Simulation summary

| crystal | system | theory | remark | result |
|---|---|---|---|---|
| low-cristobalite SiO₂ (101) facet terminated by single silanols at 4.9/nm² | O atom (in C4H10GaO3; bonded to 2 O) of the adsorbed product of the step O-GaEt2* + O3 → O-GaEt(OOOEt)* (earlier: GaEt3 binds at O-H and loses Et as C2H6), areal coverage of 0.61 per square nanometer | r2SCAN on r2SCAN+rVV10 geometries | the product may have lower forms | Bader charge of O (ground state) -0.07 e |
| RuCl2(CO)3 adsorbed on Ru/Si-terminated CsCl-type RuSi(110) precovered with 6.2 CH3 per nm² | 0.97 nm² cell | rev-vdW-DF2 | the surface itself rearranges; the layer rearranges into a higher form than its reference, and a lower one may exist; an adsorbed state may be short-lived | longest C-O bond length within the adsorbate 1.19 Å; longest Ru-Cl bond length within the adsorbate 2.45 Å |
| normal-density amorphous SiO₂ prepared by bond switching with a single Ni interstitial | defect charge +2, energetically preferred site of each cell, arithmetic mean over cells | DFT (r2SCAN) | this method missed its lab check; the glass is a bond-switching model | distance from Ni to its nearest atom 2.00 Å |
| amorphous HfO2 with 6.7 OH per nm², then modified (OH replaced by F: 1.7 per nm²) | recoil ejection of HfF from the surface, kick along the outward normal to the group HfF as a whole, which has 5 Hf-O bonds to the surface and whose Hf lies 3.22 Å below the highest atom, 1.19 nm² cell at 0 K, one trajectory after a recoil of 17.91 eV, the departing fragment being the kicked atoms with any ligands that hung on them, less any that have broken away | r2SCAN molecular dynamics | may be off, as the trajectory didn't conserve energy well; a learned potential made the glass | kinetic energy of the departing fragment along the normal (at 13.3 fs) 15.96 eV; kinetic energy of the departing fragment along the normal (at 26.8 fs) 12.66 eV; kinetic energy of the departing fragment along the normal (at 41.8 fs) 9.40 eV; kinetic energy of the departing fragment along the normal (at 58.3 fs) 7.41 eV; kinetic energy of the departing fragment along the normal (at 77.8 fs) 5.79 eV; kinetic energy of the departing fragment along the normal (at 101.8 fs) 3.35 eV |
| gaseous BH2(SiH3) | name: (silyl)borane | binary-encounter-Bethe (BEB) theory on G0W0 levels//ωB97X-D3(BJ) | not checked against measurements | total electron-impact ionization cross section at 12 eV 0.119 Å²; total electron-impact ionization cross section at 15 eV 1.18 Å²; total electron-impact ionization cross section at 20 eV 3.20 Å²; total electron-impact ionization cross section at 30 eV 5.88 Å²; total electron-impact ionization cross section at 50 eV 7.49 Å²; total electron-impact ionization cross section at 70 eV 7.55 Å² |
| clean c-TaN(100) with a distorted structure | C atom (bonded to N and 5 Ta of the surface) of reacted CF2 (split into C (on N and Ta) and 2 × F (on Ta)), areal coverage of 0.65 per square nanometer | r2SCAN+rVV10 | the thin slab distorts; the surface is metastable, as it has a lower form; other products may be lower | bond length C-N (to the surface) 1.38 Å; shortest bond length C-Ta (to the surface) 2.16 Å; longest bond length C-Ta (to the surface) 2.77 Å; height above the adsorbate-free surface's top heavy atom 0.2 Å |
| AlN(10-10) with one OH adsorbed at each top-layer Al site and one H at each top-layer N site | In atom (in C2H6In; bonded to 2 C, and to 2 O of the surface) of the adsorbed product of the step O-H* + InMe3 → O-InMe2* + CH4, areal coverage of 1.08 per square nanometer | PBEsol ΔSCF on r2SCAN+rVV10 geometries | not checked against measurements; the surface is metastable, as it has a lower form; the product may have lower forms | core-level In 3d5/2 binding-energy shift (relative to In bonded to 3 C in gaseous InMe3) -1.32 eV |
| fluorinated m-ZrO₂(-111) with F density 18.0 nm⁻² | etch step HF(g) → F (on 1 Zr) + H (on 1 O), with the surface's Zr-F and Zr-F formed, and O-Zr and Zr-F parted (HF splitting its H-F bond, starting over Zr and O), periodic slab with a lateral area of 1.33 nm² | r2SCAN+rVV10 | the saddle covers only a later part of the step; the surface is metastable, as it has a lower form; charges from the smooth valence density | Bader charge of the reacting O atom at the transition state -1.32 e; Bader charge of the reacting Zr atom at the transition state 2.78 e; Bader charge of the reacting F atom at the transition state -0.70 e; Bader charge of the reacting H atom at the transition state 0.69 e |